First-principles data

[DFT (r2SCAN)] LaVO4 [I41/a], at 1.5 GPa: enthalpy with the I41/amd phase taken as zero = 1.940 meV atom⁻¹